Calculated properties

With PBE0-D3(BJ)//ωB97X-D3(BJ), we obtain for the gas-phase dissociative electron attachment e⁻ + SiMe2Cl → SiMe2⁻ + Cl (remark: not checked against measurements) a thermochemical threshold Eth(0 K) of 3.42 eV. With CCSD(T)//ωB97X-D3(BJ), we obtain for dissociative electron attachment to gas-phase WOS2 yielding O⁻ and WS2 (remark: not checked against measurements; some of this molecule's thresholds have a large triples correction; a ground state's spin is unsure) a thermochemical threshold Eth(0 K) of 5.19 eV. With PBE0-D3(BJ)//ωB97X-D3(BJ), we obtain for the gas-phase dissociative ionization e⁻ + InMe2Et → InMeEt + CH3⁺ + 2 e⁻ (remark: not checked against measurements) a thermochemical threshold Eth(0 K) of 12.57 eV. With PBE0-D3(BJ)//ωB97X-D3(BJ), we obtain for the gas-phase dissociative ionization e⁻ + SiH3Et → SiH3 + C2H5⁺ + 2 e⁻ (remark: not checked against measurements) a thermochemical threshold Eth(0 K) of 11.59 eV. Calculations on the gas-phase dissociative electron attachment e⁻ + SiMeCl3 → SiMeCl2⁻ + Cl with PBE0-D3(BJ)//ωB97X-D3(BJ) (remark: not checked against measurements) yield a thermochemical threshold Eth(0 K) of 2.64 eV. Calculations on the gas-phase dissociative ionization e⁻ + LaCl3(NHMe2) → LaCl3⁺ + HNMe2 + 2 e⁻ with PBE0-D3(BJ)//ωB97X-D3(BJ) (remark: not checked against measurements) yield a thermochemical threshold Eth(0 K) of 11.37 eV. Calculations on the gas-phase dissociative ionization e⁻ + CoO(OH)2 → CoO(OH)⁺ + OH + 2 e⁻ with B2GP-PLYP-D3(BJ)//ωB97X-D3(BJ) (remark: not checked against measurements; a ground state's spin is unsure) yield a thermochemical threshold Eth(0 K) of 12.29 eV. With PBE0-D3(BJ)//ωB97X-D3(BJ), we obtain for the gas-phase DEA reaction CF2Br + e⁻ → CFBr⁻ + F (remark: not checked against measurements) a thermochemical threshold Eth(0 K) of 2.80 eV.